Relaxed structures from a DFT study of Co on Si's site in Si2N2O (Cmc21)

They can include metastable forms, forms that only their symmetry keeps from distorting, and reference structures, such as a clean host or a free molecule. Many lattices were held, and may come from another functional. Learned potentials proposed many of the starting structures, and made any amorphous part.

A supercell with the defect (1 Co, 64 N, 32 O and 63 Si atoms, charge +1, net moment 4 μB), relaxed in HSE06:
160
Lattice="4.4423 8.2515 -9.7118 -4.4423 -8.2515 -9.7118 -13.327 -2.7505 0" pbc="T T T"
N -1.954 -0.681 -18.668
Si -11.762 -3.577 -17.007
Si -10.45 -0.826 -17.003
Si -7.31 -0.842 -16.989
Si -1.579 -0.825 -16.997
O -13.333 -3.891 -16.752
O -8.882 -1.162 -16.76
N -11.382 -2.065 -16.256
N -6.381 -2.075 -16.241
N -2.498 -2.069 -16.243
N -6.94 0.663 -16.217
N -1.957 0.683 -16.242
Si -10.456 -4.682 -14.595
Si -7.315 -4.67 -14.567
Si -11.755 -1.905 -14.595
Si -6.011 -1.925 -14.568
Si -2.868 -1.921 -14.572
Si -10.449 0.833 -14.569
Si -1.577 0.832 -14.573
Si -7.312 0.818 -14.546
O -8.893 -4.35 -14.318
O -4.439 -1.603 -14.324
O -8.881 1.148 -14.303
O 0.001 1.144 -14.326
N -10.806 -6.216 -13.869
N -11.386 -3.428 -13.842
N -6.39 -3.431 -13.815
N -2.482 -3.422 -13.813
N -10.829 -0.681 -13.819
N -6.934 -0.689 -13.804
N -1.945 -0.677 -13.814
N -6.388 2.069 -13.808
N -2.496 2.074 -13.817
Si -10.443 -6.402 -12.215
Si -11.814 -3.522 -12.2
Si -10.44 -0.821 -12.153
Si -7.285 -6.316 -12.134
Si -5.996 -3.573 -12.149
Si -2.86 -3.577 -12.145
Si -7.302 -0.84 -12.132
Si -1.601 -0.824 -12.142
Si -6.02 1.92 -12.134
Si -2.88 1.93 -12.148
Si -1.571 4.667 -12.143
Si 1.572 4.67 -12.142
O -8.881 -6.579 -11.885
O -13.342 -3.895 -11.876
O -4.427 -3.894 -11.915
O -8.879 -1.164 -11.899
O -4.447 1.606 -11.899
O 0.001 4.344 -11.897
N -10.895 -4.849 -11.5
N -15.277 -7.57 -11.381
N -11.376 -7.574 -11.39
N -6.887 -4.824 -11.381
N -11.377 -2.07 -11.393
N -6.371 -2.074 -11.381
N -2.485 -2.076 -11.38
N -10.83 0.673 -11.383
N -6.939 0.673 -11.385
N -1.969 0.679 -11.389
N -6.396 3.428 -11.384
N -2.497 3.43 -11.385
N 1.947 6.175 -11.384
Si -16.202 -10.175 -9.713
Si -11.787 -7.47 -9.715
Si -14.923 -7.422 -9.711
Si -6.018 -7.428 -9.712
Co -10.347 -4.709 -9.711
Si -7.208 -4.639 -9.701
Si -5.971 -1.913 -9.715
Si -2.859 -1.916 -9.711
Si -11.796 -1.843 -9.738
Si -10.444 0.838 -9.714
Si -7.302 0.816 -9.713
Si -1.613 0.833 -9.718
Si -6.019 3.577 -9.714
Si -2.881 3.579 -9.714
Si -1.571 6.31 -9.715
Si 1.572 6.326 -9.713
O -13.342 -7.104 -9.486
O -4.447 -7.104 -9.476
O -4.413 -1.525 -9.488
O -8.876 1.137 -9.465
O -0.033 1.179 -9.511
O -4.449 3.91 -9.475
O -0.003 6.643 -9.472
O -8.716 -4.12 -9.441
N -11.391 -8.958 -8.96
N -15.28 -8.931 -8.958
N -6.93 -6.175 -8.96
N -6.231 -3.439 -8.958
N -6.934 -0.698 -8.966
N -1.928 -0.679 -8.957
N -6.383 2.063 -8.965
N -2.521 2.069 -8.954
N -6.946 4.818 -8.963
N -1.944 4.808 -8.957
N 1.951 4.817 -8.956
N -10.886 -6.241 -8.907
N -11.459 -3.358 -8.9
N -2.508 -3.426 -8.949
N -10.835 -0.678 -8.95
Si -7.307 -6.317 -7.29
Si -5.97 -3.58 -7.27
Si -2.857 -3.578 -7.27
Si -10.456 -0.822 -7.269
Si -7.311 -0.847 -7.3
Si -1.594 -0.819 -7.279
Si -6.02 1.914 -7.294
Si -2.882 1.926 -7.278
Si -1.571 4.666 -7.284
Si 1.573 4.674 -7.284
Si -10.467 -6.342 -7.238
Si -11.783 -3.565 -7.192
O -8.887 -6.629 -7.059
O -8.887 -1.166 -7.054
O -13.344 -3.911 -7.041
O -4.413 -3.913 -6.966
O -4.451 1.598 -7.027
O 0.002 4.342 -7.046
N -6.952 0.668 -6.555
N -15.244 -7.567 -6.532
N -10.841 -4.818 -6.511
N -6.927 -4.813 -6.535
N -11.379 -2.057 -6.497
N -6.379 -2.073 -6.531
N -2.497 -2.065 -6.524
N -10.827 0.684 -6.526
N -1.948 0.688 -6.526
N -6.397 3.428 -6.545
N -2.503 3.433 -6.527
Si -7.306 -4.669 -4.864
Si -6.01 -1.928 -4.86
Si -2.871 -1.922 -4.851
Si -10.455 0.835 -4.853
Si -7.32 0.806 -4.891
Si -1.577 0.83 -4.851
Si -10.452 -4.67 -4.833
Si -11.755 -1.909 -4.824
O -8.88 -4.348 -4.62
O -4.442 -1.596 -4.605
O -8.879 1.151 -4.617
O -0.004 1.152 -4.604
N -11.381 -3.427 -4.091
N -6.386 -3.431 -4.102
N -2.494 -3.432 -4.101
N -10.829 -0.669 -4.089
N -6.942 -0.686 -4.108
N -1.948 -0.68 -4.099
N -2.501 2.072 -4.099
Si -11.76 -3.58 -2.419
Si -10.463 -0.825 -2.418
Si -7.321 -0.848 -2.442
Si -1.577 -0.832 -2.428
O -13.332 -3.897 -2.182
O -8.888 -1.144 -2.177
N -11.382 -2.07 -1.671
N -6.388 -2.072 -1.677
N -1.962 0.671 -1.67
